* amorphous In-Zn oxide (In:Zn = 5:1), In atom (with a share of the trapped electrons; neighbours O at 2.10, 2.17 and 2.23 Å; nearest metal Zn at 2.71 Å; 3.84 Å from the defect) at interstitial H (charge -1; as a hydroxyl; nearest metals Zn at 2.4 Å, Zn at 2.4 Å, Zn at 2.5 Å, In at 2.5 Å and In at 3.1 Å): r²SCAN (remark: such values missed their lab check, which had only other elements; a learned potential made the glass; metals trap two of the electrons, and in HSE06 such forms are almost never as stable as charge +1; includes a lasting rearrangement of the glass) C_Q (e²qQ/h) of ¹¹⁵In -328 MHz, asymmetry parameter of the nuclear quadrupole interaction 0.50
* wurtzite ZnO (space group P63mc, #186), Te at the O position (Te_O), spin state with total moment 1 μB for defect charge +1 and 0 μB for defect charge 0: DD-r2SCAN (remark: such barriers missed their lab check, and real ones can be far lower) classical barrier for electron capture at charge state +1 (configuration-coordinate diagram) 0.78 eV, Marcus barrier height for electron trapping at the defect with charge +1 0.77 eV, Eb (Marcus), hole capture, q = 0 0.15 eV
* a shorted capacitor of wurtzite GaN (0001) between SrO-ended SrVO3(001) electrodes, 8 cation planes thick, cubic perovskite SrVO3 strained to fit the film, abrupt single-domain model: LDA on r2SCAN+rVV10 geometries (remark: not checked against measurements; an electrode reconstructed; sensitive to spin; carriers spilled into the film in r2SCAN+rVV10, so barriers and fields reflect a pinned band edge, not the interface) out-of-plane electric field in the film (negative when opposite to the polarization) -15.3 MV/cm
* germanium (100) surface (2×1) whose dimers each carry one hydrogen atom and one OH group, with all the groups on the same side of the row, Zr atom (in Cl3Zr; bonded to 3 Cl, and to 2 O of the surface) of reacted ZrCl4 (split into Cl3HOZr (with OH from the slab, on O) and Cl (on Ge)), at a coverage of 0.78/nm²: PBEsol ΔSCF on r2SCAN+rVV10 geometries (remark: its lab check passed, but had no case like this; its calibration, in a metal, may not carry over; other products may be lower; less sure, as electrons probably drifted into a level that the hole pulls down; less sure for a transition metal in a compound) BE(Zr 3d5/2) relative to E_vac of the surface prior to adsorption (single-line experimental calibration) 186.43 eV
* zinc-blende InP, Cd–Si defect pair (Cd_In–Si_In), charge 0, Cs symmetry, local vibrational mode: the 8th highest of 8 found about its light atoms, in a phonon gap: r²SCAN (remark: its lab check passed, but had no case like this; further local modes may be missing) harmonic vibrational frequency 201 cm⁻¹, harmonic wavenumber for ²⁸Si → ³⁰Si isotopic substitution at the Si atom of the defect 200 cm⁻¹
* zircon-type HfSiO4, Ir at the Si position (Ir_Si): HSE nearest-neighbour Ir–O distance, charge state -1 1.88 Å, Δr(Ir) from the lattice site, q = -1 0.06 Å, nearest-neighbour Ir–O distance, charge state -2 1.95 Å, Δr(Ir) from the lattice site, q = -2 0.82 Å, nearest-neighbour Ir–O distance, charge state -4 1.97 Å, Δr(Ir) from the lattice site, q = -4 0.84 Å
* amorphous gallium zinc oxide with an atomic Ga:Zn ratio of 2:1, Ga atom (with a share of the trapped electrons; neighbours O at 1.83, 1.86 and 1.91 Å; nearest metal Ga at 2.63 Å; 1.59 Å from the defect) at an O vacancy (charge 0; the missing O was bonded to 3 Ga; nearest metals Ga at 1.4 Å, Ga at 1.6 Å, Ga at 2.0 Å, Zn at 3.4 Å and Ga at 3.5 Å): r²SCAN (remark: a learned potential made the glass) sphere-projected s population difference for the same atom (defective minus defect-free) 0.05
* the reaction SiH3N(CH3)2* → SiH2N(CH3)2* + H* on Si-terminated PtSi(011) (axes b < a < c) precovered with 3.8 CH3 per nm², 1.58 nm² cell: RPBE//rev-vdW-DF2 difference in gas-referenced transition-state energy between the covered and clean surfaces (covered − clean) 0.65 eV
* CCH2CC(O)O adsorbed on the Ir (100) facet: optB88-vdW//rev-vdW-DF2 (remark: the same calculation in rev-vdW-DF2 missed its lab check) energy of formation from CH4(g), H2O(g) and H2(g) 4.02 eV
* conversion of adsorbed H2O to adsorbed OH plus adsorbed hydrogen on Rh(211) covered beforehand by 1.7 hfac per nm², 1.78 nm² cell, hfac: hexafluoroacetylacetonate: RPBE//rev-vdW-DF2 (remark: the layer has a lower arrangement that the search missed; counts from the reactant's rearranged layer; the search may have missed a lower arrangement of the layer) activation energy of the reverse reaction from the separately adsorbed products 1.21 eV
* ferroelectric LiNbO3 (space group R3c), Mn on Li's site: r2SCAN with HSE06 band edges (remark: this method missed its lab check on levels) zero-phonon line (ZPL) for hole capture at q = +2 2.73 eV, reorganisation energy λ for hole capture by a centre of charge +2 1.26 eV, mean phonon energy Eph for capture of a hole by the +2 charge state 60 meV, Huang–Rhys factor S (lower bound, hole capture, q = +2) 21.0, classical barrier ΔEb for non-radiative hole capture in the +2 charge state 0.43 eV, spectral width of the emission at room temperature (h⁺ capture, initial q = +2) 0.71 eV
* oxidation of a model Si(100) site by H2SO5 in water (Si-Si bond of Si(OH)F-Si, edge of a Si10 cage with H caps), nonconcerted oxidation, 3 additional explicit H₂O, 1 M preformed etchant complex: PBE0-D3(BJ)/SMD//B3LYP-D4 (remark: this method missed its lab check; the change with temperature is unreliable; a lower path may exist) log10 of the pseudo-first-order Eyring rate constant per bond in s⁻¹ at 80 °C and 1 mol/L preassociated etchant 1.4, log10 of the pseudo-first-order Eyring rate constant per bond in s⁻¹ at 130 °C and 1 mol/L preassociated etchant 1.4
* Ta(NMe2)5 adsorbed on hydroxylated β-Ga2O3(010), with 5.8 terminal OH and 5.8 bridging OH per nm², coverage 0.73 per nm², intact: rev-vdW-DF2//r2SCAN+rVV10 (remark: not checked against measurements) adsorption energy, negative when adsorption is favourable -0.88 eV
* GaAs (F-43m) with Sb on 6.25% of the As sites (1.4×10²¹ cm⁻³), periodic array of neutral dopants, at the undoped r2SCAN lattice, no spin-orbit coupling: r²SCAN (remark: not checked against measurements) number of free carriers per dopant atom in the host bands 0.00
* HfZrO4 (space group Pc), N on O's site next to W on Hf's site, polar orthorhombic phase, Hf and Zr in alternate (001) planes, charge -1, spin 1, on the O site with 2 Hf and 2 Zr at a mean 2.19 Å, about C1 symmetry, nucleus: Hf with 7 O at 2.05 to 2.27 Å, 3.53 Å from the atom with the most spin: r2SCAN on HSE06 geometries Voronoi spin population of the atom 0.004 electrons
* pristine Pd(111), W atom (in Cl4W; bonded to 4 Cl, and to 4 Pd of the surface) of the adsorbed product of the step WCl5 → WCl4* + Cl*, at a coverage of 0.95/nm²: r2SCAN ΔSCF on r2SCAN+rVV10 geometries (remark: not checked against measurements; the product may have lower forms; less sure for a transition metal in a compound) shift in W 4f7/2 core ionisation energy (binding energy plus adsorbate-free surface work function) relative to tungsten attached to 6 F in WF6 gas -7.89 eV, initial-state W 4f7/2 binding energy shift (vs. W bound to 6 F in gaseous WF6, work function of the adsorbate-free surface added) -3.32 eV, final-state (FS) term of the W 4f7/2 CLS (ref. W bound to 6 F in WF6 gas, adsorbate-free surface WF added) -4.57 eV